Formula	Space group	Case	Functional	Result
Co1 Mn1	Pmma	biaxial ε∥ = +1%, (001) plane	optB88-vdW	wavenumber of the lowest-lying optical phonon at the Brillouin zone centre (negative if imaginary) 133.7 cm-1
Au1 Ba1 Na1 Se1 Te1	P2	under uniaxial strain of -2.4% in the [010] direction	GGA-PBEsol	wavenumber of the lowest-lying optical phonon at the Brillouin zone centre (negative if imaginary) 35.78 cm-1; mean clamped-ion dielectric constant 6.324; isotropically averaged refractive index n(λ → ∞) 2.515
KNa2PO3S	Cm	-0.5% biaxial strain in the (001) plane	r²SCAN	wavenumber of the lowest-lying optical phonon at the Brillouin zone centre (negative if imaginary) 88.88 cm-1; mean clamped-ion dielectric constant 2.650; isotropically averaged refractive index n(λ → ∞) 1.628
C1 N1	Pnnm	-	MACE-MPA-0+D3(BJ) (machine-learned potential)	wavenumber of the lowest-lying optical phonon at the Brillouin zone centre (negative if imaginary) 285.3 cm-1